Simulation summary

MgSSe₂Zn₂ [No. 119] was studied in optB88-vdW, where its CBM effective mass equals 0.15 m_e.